With r2SCAN meta-GGA, we obtain for Ca2TeO5 [C2/c] a specific heat at constant volume at 298 K of 0.528 J/g·K.
With r2SCAN meta-GGA, we obtain for La3SiN4F [Pnma] a specific heat at constant volume at 298 K of 0.340 J/g·K.
Calculations on Sb2Te3 [C2/m] with r²SCAN+rVV10 yield a specific heat at constant volume at 298 K of 0.195 J/g·K.
Calculations on CsNH2SO3 [No. 14] with r2SCAN meta-GGA yield a specific heat at constant volume at 298 K of 0.494 J/g·K.
Calculations on Ca6CoC2N7 [No. 18] with r2SCAN meta-GGA yield a specific heat at constant volume at 298 K of 0.721 J/g·K.
Calculations on TmRbO2 [No. 166] with r2SCAN meta-GGA yield a specific heat at constant volume at 298 K of 0.302 J/g·K.
With r2SCAN meta-GGA, we obtain for TaO5As [No. 85] a specific heat at constant volume at 298 K of 0.371 J/g·K.
With r2SCAN meta-GGA, we obtain for AuLiF6 [No. 148] a specific heat at constant volume at 298 K of 0.506 J/g·K.